Computed values

- calcite-type VBO₃ in R-3c, rhombohedral: classical Monte Carlo in a field (on HSE06's couplings and r2SCAN+U's moments) peak entropy change in 5 T per volume 94 mJ/(cm³ K), peak entropy change in 5 T 23.3 J/(kg K)
- NiMnTi₂O₆ in R3, rhombohedral: classical Monte Carlo in a field (on HSE06's couplings and r2SCAN+U's moments) peak entropy change in 5 T per volume 41 mJ/(cm³ K), peak entropy change in 5 T 8.4 J/(kg K)
- Gd₂Mn₂O₇ in Imma, orthorhombic: classical Monte Carlo in a field (on HSE06's couplings and r2SCAN+U's moments) peak entropy change in 5 T per volume 113 mJ/(cm³ K), peak entropy change in 5 T 15.8 J/(kg K)
- V3O5F in Pmn21: classical Monte Carlo in a field (on HSE06's couplings and r2SCAN+U's moments) peak entropy change in 5 T per volume 40 mJ/(cm³ K), peak entropy change in 5 T 8.9 J/(kg K)